## trigonal KY2CuO4 [P-3m1, trigonal]
r2SCAN meta-GGA results
E_form: -2.8 eV/atom

## orthorhombic La2MgO4 [Cmce, orthorhombic]
r2SCAN meta-GGA results
E_form: -3.4 eV/atom

## cubic MgIr2Sn [Fm-3m, cubic]
r2SCAN meta-GGA results
E_form: -0.4 eV/atom

## brucite (MDH)
HSE06+D3 results
E_form: -1.8 eV/atom
observed: formation enthalpy = -924.66 kJ/mol (brucite, 298.15 K)

## hexagonal baria (BaO) [P6_3/mmc, hexagonal]
r2SCAN meta-GGA results
E_form: -2.7 eV/atom
observed: BaO (Fm-3m): formation enthalpy = -548 kJ/mol (298.15 K)

## orthorhombic platinous iodide (PtI2) [Pnma, orthorhombic]
r2SCAN+rVV10 results
E_form: -0.1 eV/atom
observed: PtI2 (phase not stated): formation enthalpy = -17 kJ/mol (298.15 K)

## LiBi6Te2 [P-3m1]
DFT (PBEsol) results
E_form: -0.1 eV/atom

## hexagonal KCd(CO3)F [P-6c2, hexagonal]
r2SCAN meta-GGA results
E_form: -1.9 eV/atom

## MgHfIr2 [Fm-3m]
DFT (PBEsol) results
E_form: -0.8 eV/atom

## rhombohedral KCu4Sb2 [R-3m, rhombohedral]
r2SCAN meta-GGA results
E_form: -0.2 eV/atom

## tetragonal BaGeP2 [I-42d, tetragonal]
r2SCAN meta-GGA results
E_form: -0.7 eV/atom

## orthorhombic potassium graphitide (KC8) [Pmmm, orthorhombic]
r2SCAN meta-GGA results
E_form: 0.0 eV/atom
observed: KC8 (Fddd): formation enthalpy = -32.1 kJ/mol, or -0.037 eV/atom

## PbSb2O6-type strontium metaantimonate [P-31m, trigonal]
r2SCAN meta-GGA results
E_form: -2.1 eV/atom

## K2BaAs4S10 [P1]
r2SCAN+rVV10 results
E_form: -0.6 eV/atom

## tetragonal SrPb2Sn [P4/mmm, tetragonal]
DFT (PBEsol) results
E_form: -0.4 eV/atom

## cubic Gd2FeH6 [Fm-3m, cubic]
r2SCAN meta-GGA results
E_form: -0.5 eV/atom